Computed values

HfTiWSn (space group P4mm); PBEsol+DMFT; largest local d moment surviving at long times in the paramagnet: 0.130 Bohr magnetons; largest instantaneous d-electron local moment: 1.618 Bohr magnetons; quasiparticle mass enhancement: 1.079
TiPtSi (space group F-43m, No. 216), at 8 GPa; PBEsol+DMFT; largest local d moment surviving at long times in the paramagnet: 0.000 Bohr magnetons; largest instantaneous d-electron local moment: 1.575 Bohr magnetons
MnCo<sub>2</sub>Sn (space group Fm-3m, No. 225); PBEsol+DMFT; largest local d moment surviving at long times in the paramagnet: 3.561 Bohr magnetons; largest instantaneous d-electron local moment: 3.710 Bohr magnetons
Zr6Cr3IrPt2 (space group Cmmm); PBEsol+DMFT; largest local d moment surviving at long times in the paramagnet: 0.926 Bohr magnetons; largest instantaneous d-electron local moment: 2.185 Bohr magnetons; quasiparticle mass enhancement: 1.578
Ni5Al4Si (space group P4/mmm); PBEsol+DMFT; largest local d moment surviving at long times in the paramagnet: 0.044 Bohr magnetons; largest instantaneous d-electron local moment: 0.951 Bohr magnetons; quasiparticle mass enhancement: 1.140
NiAu<sub>3</sub> (space group P4/mmm, No. 123), -3% biaxial strain in the (001) plane; PBEsol+DMFT; largest local d moment surviving at long times in the paramagnet: 0.424 Bohr magnetons; largest instantaneous d-electron local moment: 1.020 Bohr magnetons; quasiparticle mass enhancement: 2.145
FeNi3Al4 (space group P4/mmm); PBEsol+DMFT; largest local d moment surviving at long times in the paramagnet: 0.322 Bohr magnetons; largest instantaneous d-electron local moment: 1.631 Bohr magnetons; quasiparticle mass enhancement: 1.310
TiFeCoSi (space group F-43m, No. 216), -0.75% biaxial strain in the (001) plane; PBEsol+DMFT; largest local d moment surviving at long times in the paramagnet: 0.496 Bohr magnetons; largest instantaneous d-electron local moment: 1.686 Bohr magnetons; quasiparticle mass enhancement: 1.754
RbKLiRhH<sub>6</sub> (space group P3m1, No. 156); PBEsol+DMFT; largest local d moment surviving at long times in the paramagnet: 0.000 Bohr magnetons; largest instantaneous d-electron local moment: 1.046 Bohr magnetons
L12 Ni<sub>3</sub>Sn; PBEsol+DMFT; largest local d moment surviving at long times in the paramagnet: 0.092 Bohr magnetons; largest instantaneous d-electron local moment: 0.985 Bohr magnetons; quasiparticle mass enhancement: 1.598
PtMnS4 (space group P2/m); PBEsol+DMFT (remark: not the ground state); largest local d moment surviving at long times in the paramagnet: 3.240 Bohr magnetons; largest instantaneous d-electron local moment: 3.463 Bohr magnetons
SrRu2O6 (space group P-31m), +1.6% biaxial strain in the (10-10) plane; PBEsol+DMFT; largest local d moment surviving at long times in the paramagnet: 0.845 Bohr magnetons; largest instantaneous d-electron local moment: 1.874 Bohr magnetons; quasiparticle mass enhancement: 2.006
VTaAl<sub>6</sub> (space group P4/mmm, No. 123); PBEsol+DMFT; largest local d moment surviving at long times in the paramagnet: 0.148 Bohr magnetons; largest instantaneous d-electron local moment: 1.836 Bohr magnetons; quasiparticle mass enhancement: 1.149
MgNi<sub>2</sub>As<sub>2</sub> (space group Fmmm, No. 69); PBEsol+DMFT; largest local d moment surviving at long times in the paramagnet: 0.047 Bohr magnetons; largest instantaneous d-electron local moment: 0.955 Bohr magnetons; quasiparticle mass enhancement: 1.214
Co2TiSi2 (space group I4/mmm); PBEsol+DMFT; largest local d moment surviving at long times in the paramagnet: 0.151 Bohr magnetons; largest instantaneous d-electron local moment: 1.625 Bohr magnetons; quasiparticle mass enhancement: 1.261
TaNiGe (space group Pnma, No. 62); PBEsol+DMFT; largest local d moment surviving at long times in the paramagnet: 0.035 Bohr magnetons; largest instantaneous d-electron local moment: 0.996 Bohr magnetons; quasiparticle mass enhancement: 1.119
HfTaMo2 (space group P4/mmm); PBEsol+DMFT; largest local d moment surviving at long times in the paramagnet: 0.164 Bohr magnetons; largest instantaneous d-electron local moment: 1.760 Bohr magnetons; quasiparticle mass enhancement: 1.103
VAu4 (space group C2/m); PBEsol+DMFT; largest local d moment surviving at long times in the paramagnet: 2.623 Bohr magnetons; largest instantaneous d-electron local moment: 2.998 Bohr magnetons
V6In2N (space group Fm-3m); PBEsol+DMFT; largest local d moment surviving at long times in the paramagnet: 0.324 Bohr magnetons; largest instantaneous d-electron local moment: 1.926 Bohr magnetons; quasiparticle mass enhancement: 1.466
tricobalt nitride (space group P-6m2, No. 187); PBEsol+DMFT; largest local d moment surviving at long times in the paramagnet: 1.203 Bohr magnetons; largest instantaneous d-electron local moment: 1.752 Bohr magnetons; quasiparticle mass enhancement: 2.356
Nb<sub>4</sub>B<sub>2</sub>SnS (space group P-6m2, No. 187); PBEsol+DMFT; largest local d moment surviving at long times in the paramagnet: 0.072 Bohr magnetons; largest instantaneous d-electron local moment: 1.707 Bohr magnetons; quasiparticle mass enhancement: 1.073
TiZnGa<sub>2</sub> (space group P4/mmm, No. 123); PBEsol+DMFT; largest local d moment surviving at long times in the paramagnet: 0.108 Bohr magnetons; largest instantaneous d-electron local moment: 1.661 Bohr magnetons; quasiparticle mass enhancement: 1.128
VWS3Se (space group P3m1); PBEsol+DMFT; largest local d moment surviving at long times in the paramagnet: 0.497 Bohr magnetons; largest instantaneous d-electron local moment: 1.820 Bohr magnetons; quasiparticle mass enhancement: 1.471
NaLi<sub>2</sub>Zr<sub>3</sub>Rh<sub>3</sub>Sn<sub>3</sub> (space group Imm2, No. 44); PBEsol+DMFT; largest local d moment surviving at long times in the paramagnet: 0.044 Bohr magnetons; largest instantaneous d-electron local moment: 1.188 Bohr magnetons
Ti<sub>4</sub>Cr<sub>4</sub>C<sub>3</sub>N (space group I4mm, No. 107); PBEsol+DMFT; largest local d moment surviving at long times in the paramagnet: 0.258 Bohr magnetons; largest instantaneous d-electron local moment: 1.961 Bohr magnetons; quasiparticle mass enhancement: 1.236
Sc<sub>3</sub>Co<sub>2</sub>PdAg<sub>3</sub>Zn<sub>3</sub> (space group Imm2, No. 44); PBEsol+DMFT; largest local d moment surviving at long times in the paramagnet: 0.734 Bohr magnetons; largest instantaneous d-electron local moment: 1.532 Bohr magnetons; quasiparticle mass enhancement: 1.747
TaRu3 (space group P63/mmc); PBEsol+DMFT; largest local d moment surviving at long times in the paramagnet: 0.115 Bohr magnetons; largest instantaneous d-electron local moment: 1.537 Bohr magnetons; quasiparticle mass enhancement: 1.167
TiCuSiP (space group P4/nmm); PBEsol+DMFT; largest local d moment surviving at long times in the paramagnet: 0.000 Bohr magnetons; largest instantaneous d-electron local moment: 1.616 Bohr magnetons; quasiparticle mass enhancement: 1.088
LaCr<sub>2</sub>Si<sub>2</sub>C (space group P4/mmm, No. 123), -1% uniaxial strain along [001]; PBEsol+DMFT; largest local d moment surviving at long times in the paramagnet: 0.610 Bohr magnetons; largest instantaneous d-electron local moment: 1.987 Bohr magnetons; quasiparticle mass enhancement: 1.629
Ti<sub>2</sub>MoAl<sub>5</sub> (space group I4/mmm, No. 139); PBEsol+DMFT; largest local d moment surviving at long times in the paramagnet: 0.436 Bohr magnetons; largest instantaneous d-electron local moment: 1.773 Bohr magnetons; quasiparticle mass enhancement: 1.295
CaPdNiP<sub>2</sub> (space group I-4m2, No. 119), +2.4% uniaxial strain along [001]; PBEsol+DMFT; largest local d moment surviving at long times in the paramagnet: 0.113 Bohr magnetons; largest instantaneous d-electron local moment: 0.976 Bohr magnetons; quasiparticle mass enhancement: 1.260
NbAuB (space group P-62m); PBEsol+DMFT; largest local d moment surviving at long times in the paramagnet: 0.196 Bohr magnetons; largest instantaneous d-electron local moment: 1.736 Bohr magnetons; quasiparticle mass enhancement: 1.137